DFT results

Ca on Zr's site next to Ti on Zr's site in monoclinic ZrO2 (P21/c) (charge -1, spin 1/2, about C1 symmetry, nucleus: Zr with 7 O at 1.99 to 2.35 Å, 2.19 Å from the atom with the most spin) was studied in r2SCAN on HSE06 geometries (remark: this charge is never the stable one), where its quadrupole coupling eQVzz/h of ⁹¹Zr equals -39.1 MHz and its net spin on the atom (in its Voronoi cell) equals -0.015 electrons. The point defect La_Zr in HfO4Zr (Pc) (polar orthorhombic phase, Hf and Zr in alternate (001) planes, charge +1, spin 1, about C1 symmetry, nucleus: Zr with 7 O at 2.02 to 2.28 Å, 7.23 Å from the atom with the most spin) was studied in PBEsol on HSE06 geometries (remark: a lower, rearranged state exists; the defect's images may have set the spin's place), where its quadrupole coupling eQVzz/h of ⁹¹Zr equals 35.9 MHz and its net spin on the atom (in its Voronoi cell) equals -0.009 electrons.